| Compound | Space group | Case | Method | Result |
|---|---|---|---|---|
| pyrochlore Pt2Y2O7 | - | - | r²SCAN, at 300 K with vibrations | r2SCAN volume at 300 K including vibrational effects 12.12 A^3/atom |
| CuTlO | #14 | - | r²SCAN+U | atomic volume 19.0 A^3/atom |
| Zr5N4 | #65 | - | r2SCAN | shear modulus 106 GPa; Young's modulus 274 GPa |
| ordered W0.5Mo0.5N2 | #187 | temperature: 300 | r2SCAN | largest eigenvalue of κ_lat (r2SCAN, phonon BTE, T = 300 K) 148.32 W/mK; r2SCAN-BTE orientationally averaged lattice thermal conductivity at 300 K in the isotopically pure limit 172.34 W/mK; four-phonon contribution to the total scattering rate of heat-carrying phonons at 300 K (BTE, r2SCAN) 1.0 %; phonon mean free path at which the normalized cumulative κL reaches 0.5 (BTE with r2SCAN, T = 300 K) 206.5 nm; lattice contribution to the thermal conductivity along a at 300 K (Boltzmann transport, r2SCAN functional) 148.32 W/mK; lattice thermal cond. κ_latt ∥ b (T = 300 K, r2SCAN, Boltzmann eq.) 148.32 W/mK |
| LaBO3 (lanthanum borate) | #62 | (211)-oriented surface | r2SCAN | surface energy per unit area 0.88 J m⁻² |
| NaSnCl3 (sodium tin trichloride) | #161 | - | r²SCAN+rVV10 | formation enthalpy -1.56 eV atom⁻¹ |
| (10-12) InCd surface | #194 | - | r²SCAN+rVV10 | surface energy per unit area 0.64 J m⁻² |
| Cu2BiO4 | #88 | - | r²SCAN+U | atomic volume 11.6 A^3/atom |
| Os3Mn | #194 | - | r²SCAN, with independent particles | imaginary refractive index k of the film at 365 nm 4.63; thin-film refractive index (n) at λ = 365 nm 3.58 |
| Ta3HfO6 | #148 | - | r²SCAN, at 300 K with vibrations | r2SCAN volume at 300 K including vibrational effects 13.98 A^3/atom |
| Cs2GeCl2F2 | #62 | - | r²SCAN+rVV10 | formation enthalpy -2.31 eV atom⁻¹ |
| Ta5C4 | I4/m | - | r2SCAN | atomic volume 12.1 A^3/atom |